Calculated properties

Au1 Ti4 Zn5 in C2/m, No. 12 was studied in DFT-r2SCAN, where its plasma frequency ω_p equals 3.07 eV, its root-mean-square Fermi velocity equals 3.07 ×10⁵ m/s, its resistivity–mean free path product (ρλ) equals 16.9 ×10⁻¹⁶ Ω m², its ħω_p,min equals 2.21 eV, its ω_p,max equals 4.22 eV and its ρ × λ (best axis) equals 9.28 ×10⁻¹⁶ Ω m².